Q: What does ωB97M-V/C-PCM//B3LYP-D4 give for Si-Ge bond breaking by H2O, with assistance from NH₃, in the water-solvated SiH₃-GeH₃ cluster model of SiGe (3 additional explicit waters, etchant concentration 1 mol/L, associative mechanism, alternative to the lowest-energy path located) (remark: this method missed its lab check; ωB97M-V's barriers for Ge and SiGe are far above those from measured etch rates)?
A: The ΔG‡(25 °C, largest rise from reactants or any earlier minimum) is 79.2 kJ mol⁻¹.